Simulation summary

1. CoCl2 adsorbed on Co(0001): r²SCAN+rVV10//rev-vdW-DF2 (remark: the same calculation in rev-vdW-DF2 missed its lab check on binding energies) harmonic free energy of adsorption at 10 Pa (200 °C) -1.81 eV, harmonic free energy of adsorption at 10 Pa (300 °C) -1.55 eV, harmonic free energy of adsorption at 10 Pa (400 °C) -1.29 eV
2. non-crystalline TiO₂ with 4.1 surface OH groups per square nanometer, reaction O-H* + MoO2(acac)2 → O-MoO(OH)(acac)2* (MoO2(acac)2 = bis(acetylacetonato)dioxomolybdenum), surface cell area 1.46 nm², p = 10 Pa: transition-state theory on HSE06-D3(BJ)//r²SCAN+rVV10 (remark: r2SCAN+rVV10 missed its lab check on sticking probabilities; a higher saddle may lie on the way; a lower path may exist; a lower, reacted state exists; one patch of a glass that a learned potential made; the product can fall back, so it assumes a further step that takes 1 s; with estimated vibrations) log10 of the net rate per site in s⁻¹, ignoring competing reactions (150 °C) -9.5, log10 of the net rate per site in s⁻¹, ignoring competing reactions (250 °C) -7.9, log10 of the net rate per site in s⁻¹, ignoring competing reactions (350 °C) -8.5, log10 of the net rate per site in s⁻¹, ignoring competing reactions (450 °C) -9.7
3. P42/nmc Hf₀.₅Zr₀.₅O₂ containing 4.69% uncompensated V_O per O site, unstressed, disorder represented by a single Hf₁₆Zr₁₆O₆₁ quasirandom cell: r²SCAN+rVV10 (remark: not checked against measurements) calculated band gap (counting any defect levels) 1.20 eV
4. beta-Si3N4 [P63/m], Pt on Si's site, net spin 0 μB at charge -2 and 1 μB at charge -3: r²SCAN + one-dimensional multiphonon theory with HSE06 coupling (remark: the spin is unsure; one vibration describes it poorly; the repulsion is overstated; depends on where the coupling is taken; such values missed their lab check badly, and real capture can be far faster) direct multiphonon capture cross-section at 300 K (electron capture at charge -2) 3.2e-22 cm²